Computed values

At the ωB97X level, Mg$_{2}$Al$_{2}$Te$_{4}$Se in P$\bar{3}$m1 (under uniaxial strain of -0.5% in the [1$\bar{1}$00] direction) shows a computed E$_{gap}$ of 5.73 eV.
According to EV93, ClF in P2$_{1}$/c (pressurized to 3 GPa) has a computed E$_{gap}$ of 2.47 eV.
According to GW (G₀W₀@r2SCAN), Cu$_{2}$SbPS$_{8}$ in C2 has a computed E$_{gap}$ of 1.92 eV.
According to DFT-HSE06, ordered Cd$_{0.25}$Zn$_{0.75}$Se$_{0.75}$Te$_{0.25}$ in Cm has a computed E$_{gap}$ of 1.29 eV.
According to evGW0@r2SCAN, InSbS in C2/m has a computed E$_{gap}$ of 1.76 eV.
According to DFT-HSE06, palladium germanide (Pd$_{5}$Ge) in C2/m (at the lattice parameters of Ni$_{5}$Ge) has a computed E$_{gap}$ of 0.00 eV.
According to DD-PBE0, Sr3Al2As4 in C2/c (+1.5% biaxial strain in the (100) plane) has a computed E$_{gap}$ of 1.84 eV.
At the HSE03 level, intermetallic IrAu$_{3}$ in I4/mmm (at the lattice parameters of IrPt$_{3}$) shows a computed E$_{gap}$ of 0.00 eV.
At the DFT-HSE06 level, L21 ZrPd$_{2}$In shows a computed E$_{gap}$ of 0.00 eV. In the lab, it shows a band gap of 0 eV (Heusler, a metal, no gap).
According to DFT-HSE06, BaNiF6 in R-3m has a computed E$_{gap}$ of 4.21 eV.
According to ωB97X, ScAl3N4 in Amm2 has a computed E$_{gap}$ of 9.23 eV.
According to DFT-HSE06, KAuS in Pnma has a computed E$_{gap}$ of 3.00 eV.
According to DFT-HSE06, HfPt7 in Fm-3m has a computed E$_{gap}$ of 0.00 eV.
According to MN15, ordered FeAl$_{1.5}$Ga$_{0.5}$ in C2 (-1% (001) biaxial strain) has a computed E$_{gap}$ of 1.99 eV.
At the BEEF-vdW level, bismuth scandium aluminum nitride (Bi$_{2}$Sc$_{2}$AlN$_{5}$) in R3m shows a computed E$_{gap}$ of 0.00 eV.
According to DFT (LDA), MgHgTe2 in I-42d (at 2 GPa) has a computed E$_{gap}$ of 0.72 eV.
According to HISS+SOC, TiZr3SSe7 in P3m1 (+1% biaxial strain in the (0001) plane, other dimensions held) has a computed E$_{gap}$ of 0.98 eV.
At the rev-vdW-DF2 level, Pb3Zn2SeSTe3 in Cm shows a computed E$_{gap}$ of 0.47 eV.
According to DFT-PBEsol, K2ScRuO6 in Amm2, #38 (using the K2TiRuO6 cell parameters) has a computed E$_{gap}$ of 0.00 eV.
According to DFT-HSE06, potassium magnesium gold selenide (KMgAuSe$_{2}$) in P2/c has a computed E$_{gap}$ of 3.02 eV.
According to DFT-r2SCAN, ordered AgGeSiAs$_{2.5}$P$_{0.5}$ in P1 has a computed E$_{gap}$ of 0.00 eV.
At the DFT-HSE06 level, MgCd2HgO4 in R3m shows a computed E$_{gap}$ of 0.80 eV.
At the TPSS level, ordered Ga$_{0.4}$Al$_{0.6}$As in R3m shows a computed E$_{gap}$ of 1.26 eV.
At the DFT-HSE06 level, antiperovskite Ca3SnO in Pm-3m shows a computed E$_{gap}$ of 0.39 eV.
According to OFR2, intermetallic YRuIr in Imma (-3% (001) biaxial strain) has a computed E$_{gap}$ of 0.00 eV.
According to DD-r2SCANH, LaPbO$_{2}$Br in I4mm has a computed E$_{gap}$ of 4.79 eV.
According to DFT-HSE06, Hf2As in I4/mmm has a computed E$_{gap}$ of 0.00 eV.
At the HSE03 level, K$_{3}$Na$_{6}$As$_{2}$P in Immm (+3% (010) biaxial strain) shows a computed E$_{gap}$ of 0.93 eV.
According to DFT-PBEsol, copper platinum silicide (CuPt$_{2}$Si) in C2/m has a computed E$_{gap}$ of 0.00 eV.
According to DFT-HSE06, actinium zinc vanadium nitride (AcZn$_{2}$VN$_{4}$) in I$\bar{4}$2m has a computed E$_{gap}$ of 2.38 eV.
At the DFT-HSE06 level, ordered ZnS$_{0.5}$Se$_{0.25}$Te$_{0.25}$ in Pm shows a computed E$_{gap}$ of 1.97 eV.
At the rev-vdW-DF2 level, Au6LiAg in Cmmm shows a computed E$_{gap}$ of 0.00 eV.